First-principles data

La3YSb4 (Cmmm)
functional: r²SCAN+rVV10
remark: metallic, and in good metals electrons carry most of the heat
bulk over shear modulus: 1.70
longitudinal sound speed: 4.13 km/s
transverse sound speed: 2.37 km/s
mean sound speed: 2.64 km/s
Debye temperature: 244 K
minimum lattice thermal conductivity: 0.48 W/(m K)